Calculated properties

PBEsol+D3(BJ) run on hexagonal CsIF2 (P63/mmc, #194) finished: computed minimum direct band gap = 2.176 eV
evGW0@r2SCAN run on rhombohedral Sr2AsI (R-3m, #166), +3% uniaxial strain along [1-100] finished: computed minimum direct band gap = 2.773 eV